{"compound": "lone Ti adatom at a square-microfaceted A step on Au(111)", "method": "RPBE", "remark": "the adatom is metastable, as it's lower once it enters or rearranges the surface", "energy at the step's foot relative to the terrace [eV]": -0.977}